{"formula": "HfZr5O6", "sg": "P-62m", "xc": "HISS+SOC", "volume [Å³/atom]": 12.6}
{"formula": "Y-Sc-Au-Sn compound YScAu2Sn2", "sg": "No. 156", "xc": "PET-MAD-S 1.6 (machine-learned potential)", "formation energy [eV/atom]": -0.83}
{"formula": "D022 TaPd3", "case": "+2.4% uniaxial strain along [100]", "xc": "WC", "density of states within about 0.2 eV of the Fermi level [states/eV per atom]": 0.375, "mean Fermi velocity [10⁵ m/s]": 5.137}
{"formula": "Hg8SeS3Te4", "sg": "C2", "xc": "PET-OMat-S (machine-learned potential)", "volume [Å³/atom]": 32.1}
{"formula": "Ti3VC2P2", "sg": "No. 164", "xc": "r²SCAN+rVV10", "remark": "doubtful: it includes the strain energy of another functional's geometry", "energy relative to the P3m1 order [meV/atom]": -0.124}
{"formula": "indium aluminum nitride In2AlN3", "sg": "No. 156", "case": "+1.5% uniaxial strain along [0001]", "xc": "DFT (r2SCAN)", "electron effective mass [m_e]": 0.11}
{"formula": "SrTaNO2", "sg": "P4mm", "xc": "RPA@r²SCAN", "formation energy [eV/atom]": -2.57}
{"formula": "Sn4SO7", "sg": "No. 146", "xc": "DFT (r2SCAN)", "median energy of the optical transitions [eV]": 7.048}
{"formula": "Ti2Ta3V3", "sg": "Immm", "case": "at 10 GPa", "xc": "DFT (r2SCAN)", "density of states within about 0.2 eV of the Fermi level [states/eV per atom]": 1.400}
{"formula": "Pt-Ag-Au compound Pt8AgAu", "sg": "No. 10", "xc": "SCAN", "density of states within about 0.2 eV of the Fermi level [states/eV per atom]": 1.263}
{"formula": "InAl2P2As", "sg": "P3m1", "xc": "B3PW91", "calculated band gap [eV]": 1.95}
{"formula": "TaNbCN", "sg": "No. 166", "xc": "TPSS", "density of states within about 0.2 eV of the Fermi level [states/eV per atom]": 0.275}
{"formula": "cerium bismuth telluride CeBiTe", "sg": "No. 129", "case": "-4.5% biaxial strain in the (100) plane", "xc": "r²SCAN+SOC", "remark": "doubtful: the cells may be in different spin or electronic states, so their differences needn't come from the stated change", "density of states within about 0.2 eV of the Fermi level [states/eV per atom]": 1.766, "largest spin moment on one atom [μB]": 0.786, "largest orbital moment on one atom, in size [μB]": 0.446}
{"formula": "Sn2BiTeSe3", "sg": "No. 5", "xc": "SevenNet-0 (machine-learned potential)", "formation energy [eV/atom]": -0.35}
{"formula": "Pt3Ir2Co5", "sg": "P3m1", "xc": "DFT (r2SCAN)", "lattice constant a [Å]": 2.676, "lattice constant c [Å]": 21.30, "density [g/cm³]": 15.89, "mean distance to the nearest neighbour [Å]": 2.538, "shortest distance from Ir to its first shell of neighbours [Å]": 2.601, "longest distance from Ir to its first shell of neighbours [Å]": 2.832}
{"formula": "La2RhPt3Sn4", "sg": "P-4m2", "xc": "PET-OMAD-S (machine-learned potential)", "remark": "without LO-TO splitting", "highest zone-center phonon [cm-1]": 205}